Calculated properties

crystal	case	theory	remark	quadrupole coupling C_Q of ¹⁷O [MHz]
amorphous InGaZnO4 of low density (5.53 g/cm³)	O atom (bonded to 2 In, 1 Ga and 1 Zn at 1.98 to 2.30 Å), defect-free, quenched sample 7	HSE06 on r2SCAN geometries	such values missed their lab check; a learned potential made the glass	3.27